Simulation summary

[HSE06 on r²SCAN geometries] amorphous InGaZnO4 of low density (5.53 g/cm³), O atom (bonded to 1 In, 1 Ga and 2 Zn; to 1 In, 1 Ga and 1 Zn without the defect; 3.41 Å from the defect) at interstitial H (charge +1; as a hydroxyl; nearest metals Ga at 2.3 Å, Zn at 2.6 Å, Zn at 2.9 Å, Zn at 3.6 Å and Zn at 3.6 Å) (remark: such values missed their lab check; a learned potential made the glass; includes a lasting rearrangement of the glass): oxygen-17 quadrupolar coupling C_Q = -3.02 MHz